Simulation summary

Zr2Ni2GeSb (Fdd2), Ta substituting for Zr, 1 in 8 by optB88-vdW → density of states within about 0.4 eV of the Fermi level 0.477 states/eV per atom
Ba2Pt3ZnSi4 (P-4m2) by HSE12s → density of states within about 0.4 eV of the Fermi level 0.385 states/eV per atom
Nb2WMo4 (Fmm2), Ta_Nb defect (next to 2 Mo, 4 Nb and 2 W), 12.5% Ta by GGA-PBEsol → density of states within about 0.4 eV of the Fermi level 0.589 states/eV per atom
Si2C (I-4m2) by PBEsol+SOC → density of states within about 0.4 eV of the Fermi level 0.210 states/eV per atom
Hf3ZrSe7Te (P3m1) by rev-vdW-DF2 → density of states within about 0.4 eV of the Fermi level 0.191 states/eV per atom
Zr2GaN (R3m) by r²SCAN → density of states within about 0.4 eV of the Fermi level 0.367 states/eV per atom
V11Ru (C2/m), Hf substituting for V (site 3 of 5), 1 in 22 by r²SCAN → density of states within about 0.4 eV of the Fermi level 1.263 states/eV per atom
CaPt4Ga6 (P-6m2), Pd_Pt defect (10-fold site), 1 in 12 by HSE → density of states within about 0.4 eV of the Fermi level 0.308 states/eV per atom